Task: estimate the DFT (r2SCAN) result for an O atom (bonded to 1 In, 1 Ga and 1 Zn; 3.67 Å from the defect) at an O vacancy (charge 0; the missing O was bonded to 2 In and 1 Ga; nearest metals In at 1.5 Å, In at 1.6 Å, Ga at 2.9 Å, Ga at 3.1 Å and In at 3.4 Å) in amorphous mixed oxide of indium, gallium and zinc in the atomic proportions 3:1:2 (remark: not checked against measurements; a learned potential made the glass; it may ionize in a larger cell; includes a lasting rearrangement of the glass; with the core hole its sign may differ).
Answer: O 1s BE shift (initial state only) vs. mean O BE of the defect-free film -0.31 eV and ΔE_B(O 1s, initial state) with respect to the same site in the defect-free cell -0.11 eV

Q: What does DFT (r2SCAN) give for an O atom (neighbours Ga at 1.95 Å (which has 4 O), Ga at 1.95 Å (3 O), Ga at 1.96 Å (5 O); 2.04 Å from the defect) at an O vacancy holding one H (charge -1; as H on metal; the missing O was bonded to 3 Ga; nearest metals Ga at 1.7 Å, Ga at 1.8 Å, Ga at 2.5 Å, Ga at 3.0 Å and Ga at 3.7 Å) in amorphous Ga2O3 (remark: not checked against measurements; a learned potential made the glass; metals trap two of the electrons, and in HSE06 such forms are almost never as stable as charge +1; without the cell's charged background, about 0.2 eV higher per unit of positive charge; with the core hole its sign may differ)?
A: The O 1s BE shift (initial state only) vs. mean O BE of the defect-free film is -0.02 eV and the ΔE_B(O 1s, initial state) with respect to the same site in the defect-free cell is -0.54 eV.

Task: estimate the DFT (r2SCAN) result for an O atom (bonded to 2 In and 1 Ga; 3.63 Å from the defect) at an O vacancy (charge 0; the missing O was bonded to 3 In; nearest metals In at 1.5 Å, In at 2.1 Å, In at 2.5 Å, Zn at 2.8 Å and Zn at 3.3 Å) in amorphous In-Ga-Zn oxide (In:Ga:Zn = 4:2:3) (remark: not checked against measurements; a learned potential made the glass; with the core hole its sign may differ).
Answer: O 1s BE shift (initial state only) vs. mean O BE of the defect-free film -0.14 eV and ΔE_B(O 1s, initial state) with respect to the same site in the defect-free cell -0.12 eV

Task: estimate the DFT (r2SCAN) result for an O atom (bonded to 1 In and 2 Ga; 3.12 Å from the defect) at interstitial H (charge +1; as a hydroxyl; nearest metals Ga at 2.4 Å, In at 2.6 Å, In at 2.7 Å, In at 3.0 Å and Ga at 3.3 Å) in amorphous mixed oxide of indium, gallium and zinc in the atomic proportions 2:2:1 (remark: not checked against measurements; a learned potential made the glass; includes a lasting rearrangement of the glass; without the cell's charged background, about 0.2 eV higher per unit of positive charge; with the core hole its sign may differ).
Answer: O 1s BE shift (initial state only) vs. mean O BE of the defect-free film 0.10 eV and ΔE_B(O 1s, initial state) with respect to the same site in the defect-free cell -0.07 eV

Q: What does DFT (r2SCAN) give for an O atom (neighbours Zn at 2.05 Å (which has 4 O), In at 2.13 Å (5 O), In at 2.13 Å (5 O), In at 2.14 Å (6 O); 2.67 Å from the defect) at an O vacancy (charge 0; the missing O was bonded to 3 In and 1 Zn; nearest metals Zn at 1.9 Å, In at 2.1 Å, In at 2.2 Å, In at 2.7 Å and Zn at 3.3 Å) in amorphous ternary oxide containing indium and zinc in a mole ratio of 1 to 1 (remark: not checked against measurements; a learned potential made the glass; the structure isn't a minimum in HSE06; it may ionize in a larger cell; with the core hole its sign may differ)?
A: The O 1s BE shift (initial state only) vs. mean O BE of the defect-free film is 0.31 eV and the ΔE_B(O 1s, initial state) with respect to the same site in the defect-free cell is 0.38 eV.

Task: estimate the DFT (r2SCAN) result for an O atom (bonded to 1 In, 1 Ga and 2 Zn; 2.64 Å from the defect) at an O vacancy holding two H (charge +2; as one H on metal and a hydroxyl; the missing O was bonded to 1 In, 1 Ga and 1 Zn; nearest metals Zn at 1.7 Å, Ga at 2.0 Å, In at 2.8 Å, Zn at 3.3 Å and Zn at 3.3 Å) in amorphous mixed oxide of indium, gallium and zinc in the atomic proportions 5:1:6 (remark: not checked against measurements; a learned potential made the glass; without the cell's charged background, about 0.2 eV higher per unit of positive charge; with the core hole its sign may differ).
Answer: O 1s BE shift (initial state only) vs. mean O BE of the defect-free film 0.52 eV and ΔE_B(O 1s, initial state) with respect to the same site in the defect-free cell 0.29 eV

Task: estimate the DFT (r2SCAN) result for an O atom (bonded to 1 In, 1 Ga and 1 Zn; 3.40 Å from the defect) at an O vacancy (charge 0; the missing O was bonded to 1 Ga and 2 Zn; nearest metals Ga at 1.4 Å, Zn at 1.8 Å, Zn at 1.9 Å, Ga at 2.9 Å and Ga at 3.0 Å) in a-InGaZnO₄ (cooling rate 3 K/ps) (remark: not checked against measurements; a learned potential made the glass; with the core hole its sign may differ).
Answer: O 1s BE shift (initial state only) vs. mean O BE of the defect-free film -0.59 eV and ΔE_B(O 1s, initial state) with respect to the same site in the defect-free cell -0.16 eV

Q: What does DFT (r2SCAN) give for an O atom (bonded to 1 In and 4 Zn; 2.95 Å from the defect) at interstitial H (charge -1; as a hydroxyl; nearest metals Zn at 2.3 Å, Zn at 2.3 Å, In at 2.5 Å, Zn at 2.6 Å and Zn at 2.6 Å) in amorphous In-Zn oxide (In:Zn = 1:5) (remark: not checked against measurements; a learned potential made the glass; it may ionize in a larger cell; metals trap two of the electrons, and in HSE06 such forms are almost never as stable as charge +1; includes a lasting rearrangement of the glass; without the cell's charged background, about 0.2 eV higher per unit of positive charge; with the core hole its sign may differ)?
A: The O 1s BE shift (initial state only) vs. mean O BE of the defect-free film is -0.10 eV and the ΔE_B(O 1s, initial state) with respect to the same site in the defect-free cell is -0.17 eV.